fluorine-modified monoclinic HfO2(-111) (formerly bare, O substituted by 2 F, 5.3 per nm²), recoil ejection of HfF4 from the surface, Hf at z_top − 1.86 Å (z_top = highest atom), HfF4 kicked as one unit along the outward normal with its shared ligands, bonded to the surface via 3 Hf-O, 1 Hf-F and 4 F-Hf, A = 1.31 nm², T = 0 K, 15.76 eV recoil, single trajectory, fragment = kicked atoms + ligands that went with them − any that came off; r2SCAN molecular dynamics (remark: may be off, as the trajectory didn't conserve energy well); peak retarding force on the leaving fragment 6.97 eV/Å; rise of the departing fragment at the maximum attractive force 0.77 Å
(2×1)-reconstructed Si(100) surface with one H per dimer atom, of which 1.7 per nm² are then replaced with I, recoil ejection of SiI from the surface, kick along the outward normal to the group SiI as a whole, which has 3 Si-Si bonds to the surface and whose Si lies 2.28 Å below the highest atom, 1.18 nm² cell at 0 K, one trajectory after a recoil of 31.24 eV, the departing fragment being the kicked atoms with any ligands that hung on them, less any that have broken away; r2SCAN molecular dynamics; peak retarding force on the leaving fragment 4.56 eV/Å; rise of the departing fragment at the maximum attractive force 1.23 Å